Simulation summary

Calculations on a carbon–phosphorus defect pair (C_Si–P_Si) in 4H-SiC (Si(k) and Si(k) sites, total magnetization 1 μ_B (q = 0) and 0 μ_B (q = -1)) with r2SCAN + one-dimensional multiphonon theory with HSE06 coupling (remark: one charge is never the lowest (negative U); such values missed their lab check badly, and real capture can be far faster) yield a direct MPE electron capture cross section at 300 K (initial charge 0) of 1.2e-16 cm².